DFT results

HSE06 hybrid DFT gives a pair made of O replacing P and S replacing P (O_P–S_P) in zincblende gallium phosphide (charge +1, spin 1/2, about Cs symmetry, nucleus: P with 4 Ga at 2.34 to 2.37 Å, 6.03 Å from the atom with the most spin) (remark: this charge is never the stable one; the isotropic part lacks core polarization) an isotropic ³¹P hyperfine coupling a of 21.2 MHz and an axial ³¹P hyperfine coupling b (A∥ = a + 2b) of 4.06 MHz.